RbBr (Fm-3m), on the lattice of KBr by DFT-PBE → direction-averaged optical dielectric constant 2.632, directionally averaged long-wavelength refractive index 1.622, ne − no 0.000 [observed: unstrained RbBr (Fm-3m): electronic permittivity = 2.36; unstrained RbBr (fcc, Fm-3m): refractive index = 1.5528 (at 589 nm)]
Zn2CdMgS4 (P3m1, #156), +2% biaxial strain in the (0001) plane by DFT-PBEsol → calculated Eg 1.60 eV
paraguanajuatite (Bi2Se3), -2% biaxial strain in the (0001) plane by PBE+D3(BJ) → calculated Eg 0.26 eV [observed: unstrained Bi2Se3 (tetradymite, R-3m): band gap = 0.27 eV (298 K)]
MoWTeSe3 (P1, #1) by GW (G0W0 from PBE) → calculated Eg 1.21 eV